When the gas-phase dissociative ionization e⁻ + InMe(NHMe) → In(NHMe) + CH3⁺ + 2 e⁻ is calculated with B2GP-PLYP-D3(BJ)//ωB97X-D3(BJ) (remark: not checked against measurements), the reaction threshold energy from thermochemistry at 0 K is 10.49 eV.

When the gas-phase dissociative electron attachment e⁻ + TiCpMe → TiMe⁻ + Cp is calculated with PBE0-D3(BJ)//ωB97X-D3(BJ) (remark: not checked against measurements), the reaction threshold energy from thermochemistry at 0 K is 3.62 eV.

We ran B2GP-PLYP-D3(BJ)//ωB97X-D3(BJ) on the formation of the ReOF₄⁺/F⁻ ion pair in electron collisions with free ReOF₅ molecules (remark: not checked against measurements) and found that its reaction threshold energy from thermochemistry at 0 K is 9.85 eV.

We ran PBE0-D3(BJ)//ωB97X-D3(BJ) on the SbO₂⁻ + OH channel of dissociative attachment to SbO₂(OH) in the gas phase (remark: not checked against measurements) and found that its reaction threshold energy from thermochemistry at 0 K is -0.70 eV.

We ran CCSD(T)//ωB97X-D3(BJ) on the gas-phase dissociative ionization e⁻ + AlMe(OSiMe3) → Al(OSiMe3)⁺ + CH3 + 2 e⁻ (remark: not checked against measurements) and found that its reaction threshold energy from thermochemistry at 0 K is 9.93 eV.

When the gas-phase ion-pair formation e⁻ + iPrCpH → C5H5⁻ (SMILES [C]1=CC=CC1) + iPr⁺ + e⁻ (parent molecule: 1-isopropylcyclopentadiene) is calculated with ωB97M-V//ωB97X-D3(BJ) (remark: not checked against measurements), the reaction threshold energy from thermochemistry at 0 K is 10.44 eV.

When the gas-phase dissociative electron attachment e⁻ + norbornadiene → C7H7 (SMILES C1=CC2C=C[C]1C2) + H⁻ (parent molecule: bicyclo[2.2.1]hepta-2,5-diene) is calculated with CCSD(T)//ωB97X-D3(BJ) (remark: not checked against measurements), the reaction threshold energy from thermochemistry at 0 K is 3.92 eV.

When the SnH₂(OH)⁺ + H + 2e⁻ channel in electron ionization of gaseous SnH₃(OH) is calculated with CCSD(T)//ωB97X-D3(BJ) (remark: not checked against measurements), the reaction threshold energy from thermochemistry at 0 K is 10.64 eV.

We ran PBE0-D3(BJ)//ωB97X-D3(BJ) on the ion-pair process e⁻ + NiCl₂(C₂H₄) → [NiCl₂]⁻ + [C₂H₄]⁺ + e⁻ (gas phase) (remark: not checked against measurements) and found that its reaction threshold energy from thermochemistry at 0 K is 8.01 eV.

When the gas-phase dissociative ionization e⁻ + SiH2(nBu) → SiH2⁺ + nBu + 2 e⁻ is calculated with PBE0-D3(BJ)//ωB97X-D3(BJ) (remark: not checked against measurements), the reaction threshold energy from thermochemistry at 0 K is 11.69 eV.

We ran CCSD(T)//ωB97X-D3(BJ) on the WClBr₂⁺ + Br + 2e⁻ channel in electron ionization of gaseous WClBr₃ (remark: not checked against measurements; a ground state's spin is unsure) and found that its reaction threshold energy from thermochemistry at 0 K is 11.23 eV.

When the gas-phase dissociative ionization e⁻ + NbO(OMe) → NbO⁺ + OCH3 + 2 e⁻ is calculated with PBE0-D3(BJ)//ωB97X-D3(BJ) (remark: not checked against measurements), the reaction threshold energy from thermochemistry at 0 K is 11.23 eV.

We ran ωB97M-V//ωB97X-D3(BJ) on gas-phase negative ion formation via e⁻ + BOI → BI + O⁻ (remark: not checked against measurements) and found that its reaction threshold energy from thermochemistry at 0 K is 7.07 eV.

We ran r²SCAN-D4//ωB97X-D3(BJ) on the appearance of H⁺ from gaseous H₃PO₃ under electron impact (co-products: HOPHO₂ + 2 e⁻) (parent molecule: phosphonic acid) (remark: not checked against measurements) and found that its reaction threshold energy from thermochemistry at 0 K is 18.08 eV.

When the formation of the MoSCl⁺/Cl⁻ ion pair in electron collisions with free MoSCl₂ molecules is calculated with ωB97M-V//ωB97X-D3(BJ) (remark: not checked against measurements), the reaction threshold energy from thermochemistry at 0 K is 8.78 eV.

We ran PBE0-D3(BJ)//ωB97X-D3(BJ) on the gas-phase dissociative ionization e⁻ + PdCl2(PMe3) → PdCl(PMe3)⁺ + Cl + 2 e⁻ (remark: not checked against measurements) and found that its reaction threshold energy from thermochemistry at 0 K is 10.44 eV.